Simulation summary

PET-MAD (a learned potential) predicts that an atom of oxygen migrating along Si(0)–Si(II)–O at the model B (001) Si–SiO2 interface (entry 35, 2.42 Å Si–Si bond, 145° Si–O–Si angle) has an energy change ΔE of the diffusion jump of 5.94 eV and an activation barrier E_a for the diffusion jump of 5.94 eV.